Computed values

r²SCAN run on rhombohedral Lu2Zn17 [R-3m] finished: position of the reflectivity dip = 580 nm, reflectance at the dip = 59 %
r²SCAN run on hexagonal Sr2Au3Sn6 [P-62m] finished: position of the reflectivity dip = 520 nm, reflectance at the dip = 55 %
r²SCAN run on hexagonal Mg3Ni2RhIn3 [P-62m] finished: position of the reflectivity dip = 460 nm, reflectance at the dip = 48 %
r²SCAN run on NbFe4Ir [F-43m] finished: position of the reflectivity dip = 400 nm, reflectance at the dip = 50 %
r²SCAN run on tetragonal Sc2RuGa [P4/mmm] finished: position of the reflectivity dip = 450 nm, reflectance at the dip = 46 %
r²SCAN run on tetragonal La2Rh3CuAs4 [P-4m2] finished: position of the reflectivity dip = 570 nm, reflectance at the dip = 36 %
r²SCAN run on Mg6AgSn5 [Cmmm] finished: position of the reflectivity dip = 500 nm, reflectance at the dip = 70 %
r²SCAN run on Fe3Co5 [I4mm] finished: position of the reflectivity dip = 500 nm, reflectance at the dip = 51 %
r²SCAN run on ZrTiW4 [F-43m] finished: position of the reflectivity dip = 420 nm, reflectance at the dip = 51 %
r²SCAN run on tetragonal Ca2Pd3InGe4 [P-4m2] finished: position of the reflectivity dip = 460 nm, reflectance at the dip = 36 %
r²SCAN run on tetragonal BaIr2BP [I4mm] finished: position of the reflectivity dip = 490 nm, reflectance at the dip = 33 %
r²SCAN run on tetragonal YRh2P2 [P4/nmm] finished: position of the reflectivity dip = 480 nm, reflectance at the dip = 41 %